formula & symmetry & functional & computed band gap [eV] \\
\hline
trigonal Ta$_{2}$NbCN$_{2}$ & No. 156 & SCAN & 0.0 \\